Formula & Symmetry & Case & Method & Remark & Result \\
\hline
Ti2Pt2GaSb(110) surface & #122 & film 10.7 angstroms in thickness & HSE12s & - & E_vac − E_CBM 4.09 eV \\
ordered MgSb0.5As1.5 & #36 & - & sX-LDA & - & absorption edge at α = 10 μm⁻¹ 1.385 eV; reflectance (589 nm) 32.14 %; index of refraction at 589 nm 3.149; extinction coefficient k at 589 nm 1.161; index of refraction at 193 nm 1.643; extinction coefficient k at 193 nm 2.137 \\
Ti3TaIn2(11-20) surface & #164 & film 9.3 angstroms in thickness & HSE06 & doubtful: it includes the strain energy of another functional's geometry & surface energy σ 1.86 J m-2 \\
Hf4SiP & #124 & - & optB86b-vdW & - & electronic DOS in a window of about ±0.4 eV centered on the Fermi energy 0.402 states/eV per atom \\